Simulation summary

* Ir2 Mn1 in Cmmm, #65, +3.6% [010] uniaxial strain, lateral dimensions fixed: r2SCAN (remark: doubtful: two programs disagree under PBEsol) total energy per atom referenced to zero strain 21.18 meV per atom, uniaxial stress (tension positive) 12.83 GPa
* Ba1 O4 Y2 in Fd-3m, #227, (110) in-plane biaxial strain of +0.75%: PBEsol total energy per atom referenced to zero strain 0.893 meV per atom, mean in-plane normal stress in the tension-positive convention 1.252 GPa